First-principles data

Compound & Symmetry & Theory & Formation energy per atom [eV per atom] \\
\hline
Li$_{2}$MnVO$_{4}$ & Pc & r²SCAN+U & -2.32 \\
NaAlSn$_{2}$ & P2$_{1}$2$_{1}$2$_{1}$ & DFT (PBE) & -0.11 \\